ferroelectric orthorhombic hafnium dioxide, pair made of a F-on-O substitution and a Sc-on-Hf substitution, charge -1, spin 1/2, on the O site with 3 Hf at a mean 2.10 Å, about C1 symmetry, nucleus: Hf with 7 O at 2.05 to 2.23 Å, 3.41 Å from the atom with the most spin by DD-PBE0 on HSE06 geometries (remark: this charge is never the stable one; the electron may be partly the host's own) -> Voronoi spin population of the atom 0.019 electrons